Calculated properties

Task: estimate the rev-vdW-DF2 result for HCOOH on C6H6-precovered Mo(110) (1.7 C6H6/nm²) (slab cell with a surface area of 1.75 nm²).
Answer: adsorbate net charge from Bader charge analysis -1.05 e, adsorption-induced work function change -0.12 eV and harmonic ν_max of the adsorbate 3473 cm-1